Within DFT (r2SCAN), a Ge-on-Bi substitution (Ge_{Bi}) (8-fold site) in Bi3O4Br (No. 123) (1 in 12) is found to have a total magnetic moment per cell of 1 μ_B and a maximum local spin moment of 0.372 μ_B.

Within DFT (r2SCAN), Zn substituting for Ge (site 2 of 2) in Co2GeSi (R3) (1 in 8) (remark: doubtful: the moment doesn't fit the electron count, so bands are partly filled on this k-mesh) is found to have a total magnetic moment per cell of 3.838 μ_B and a maximum local spin moment of 0.839 μ_B.

Within PBEsol+SOC, a neutral vacant In site (Vac_{In}) (site 1 of 2) in ordered In0.6Al0.4N (No. 166) (40-atom cell) is found to have a total magnetic moment per cell of 1.017 μ_B, a maximum local spin moment of 0.079 μ_B and a magnitude of the largest atomic orbital magnetic moment of 0.001 μ_B.

Zr substituting for Ti in Ti2MnF9 (P-3m1) (25% Zr) was studied in DFT (r2SCAN), where its total magnetic moment per cell equals 12 μ_B and its maximum local spin moment equals 4.393 μ_B.

Within DFT (r2SCAN), a neutral vacant F site (Vac_{F}) in RhCdF6 (No. 148) (32-atom cell) is found to have a total magnetic moment per cell of 3 μ_B and a maximum local spin moment of 0.579 μ_B.

V substituting for Ti in Sr2TiO3F2 (P4/nmm) (25% V) was studied in DFT (r2SCAN), where its total magnetic moment per cell equals 1 μ_B and its maximum local spin moment equals 0.752 μ_B.

A Ga-on-Ge substitution (Ga_{Ge}) (site 4 of 4) in Gd2Ge2O7 (gadolinium pyrogermanate) (No. 1) (1 in 8) was studied in DFT (r2SCAN), where its total magnetic moment per cell equals 55 μ_B and its maximum local spin moment equals 6.941 μ_B.

A neutral La-on-K antisite in KLaFe2O6 (P4/mmm) (40-atom cell) was studied in hybrid DFT (HSE06) (remark: doubtful), where its total magnetic moment per cell equals 34 μ_B.

Within rVV10, a Sn-on-Cu substitution (Sn_{Cu}) in CuO2F2 (No. 12) (25% Sn) is found to have a total magnetic moment per cell of 9 μ_B and a maximum local spin moment of 0.639 μ_B.

A Cl-on-Si substitution (Cl_{Si}) (site 1 of 2) in FeSi2 (iron disilicide) (No. 64) (1 in 16) was studied in DFT (LDA) (remark: doubtful: the moment doesn't fit the electron count, so bands are partly filled on this k-mesh), where its total magnetic moment per cell equals 0.885 μ_B and its maximum local spin moment equals 0.333 μ_B.

Within DFT (LDA), a Pb-on-Sc substitution (Pb_{Sc}) (site 1 of 3) in ordered Sc0.5In0.5N (No. 156) (1 in 9) (remark: doubtful: the moment doesn't fit the electron count, so bands are partly filled on this k-mesh) is found to have a total magnetic moment per cell of 0.875 μ_B and a maximum local spin moment of 0.155 μ_B.

Within DFT-PBEsol, S substituting for Br in LiBr (P42/mnm) (1 in 16) is found to have a total magnetic moment per cell of 0.998 μ_B and a maximum local spin moment of 0.481 μ_B.

Within DFT (r2SCAN), a Ge-on-In substitution (Ge_{In}) (site 1 of 4) in ordered In0.5Ga0.5P0.75As0.25 (No. 6) (1 in 8) (remark: doubtful) is found to have a total magnetic moment per cell of 0.185 μ_B and a maximum local spin moment of 0.032 μ_B.

Within DFT (r2SCAN), neutral P on the S site (P_{S}) in Cs3PS3 (No. 160) (28-atom cell) is found to have a total magnetic moment per cell of 1 μ_B and a maximum local spin moment of 0.176 μ_B.

Within HISS, I substituting for Se (site 2 of 7) in V2Pt2SSe7 (Pm) (1 in 14) is found to have a total magnetic moment per cell of 5 μ_B and a maximum local spin moment of 1.688 μ_B.

A neutral N interstitial in ceria (CeO2) (Fm-3m) (24-atom cell) was studied in DFT-PBEsol, where its total magnetic moment per cell equals 0.998 μ_B and its maximum local spin moment equals 0.169 μ_B.